{"formula": "monoclinic HfO2", "sg": "P2_1/c, No. 14", "case": "substitutional P impurity at the O site, O site type: 3 × Hf at mean 2.08 Å, spin polarization 1 μB at q = 0 and 0 μB at q = -1", "xc": "HISS", "remark": "one charge is never the lowest (negative U); the host also self-traps holes; such values missed their lab check", "emission width at 0 K (hole capture at charge -1) [eV]": 0.51}